Within HSE06, the (100) surface of HfGeO4 (P4/nbm) (7.6 Å film) is found to have a calculated minimum direct band gap of 5.465 eV.
Within LDA, ordered Si0.5Ge0.25Sn0.25 (1 0 0) (Ama2) (slab thickness 10.0 Å, H-passivated) is found to have a calculated minimum direct band gap of 0.829 eV.
Within HSE06, a (100) film of SrAl2Te4 (about 12 Å thick (on the ordered crystal's own axes)) is found to have a calculated minimum direct band gap of 2.463 eV.
The (100) surface of Zn6S5Te (C2) (11.6 Å film) was studied in HSE06, where its calculated minimum direct band gap equals 2.918 eV.